crystal	space group	system	method	remark	mean electron mass [electron masses]
LiYTi2O6	R3, No. 146	ε = +1% along [11-20], all other strain components zero	DFT (r2SCAN)	doubtful	3.23
CdGe2O5	P-1, No. 2	-	r2SCAN+rVV10	-	0.26
ordered Mg0.25Zn0.75Te	P-43m, No. 215	-	r2SCAN+SOC	-	0.13
NaSeO2F	P21/m, No. 11	-	DFT (PBEsol)	-	1.70
C22H12N2O2S	P-1	at 4 GPa	optB88-vdW	doubtful	4.02
C6H6N4O2	P-1, No. 2	(100) biaxial strain, ε = +2%	r2SCAN+D3(BJ)	doubtful	2.39
Sr2AuSbO6	C2/m, No. 12	using the Sr2AuBiO6 cell parameters	DFT (r2SCAN)	doubtful	3.42
CIN	R3m, No. 160	at a pressure of 2 GPa	r2SCAN+D3(BJ)	-	0.83
alpha-Zn2V2O7	C2/c	at 3 GPa	DFT (PBEsol)	doubtful	2.23
SrCa2In4O9	R32, No. 155	-	DFT (r2SCAN)	-	0.32
C6H4BCl3N2Se	C2/m	at 6 GPa	r2SCAN+D3(BJ)	-	2.33
Al2Se3	I41md, No. 109	-	r2SCAN+D3(BJ)	-	0.34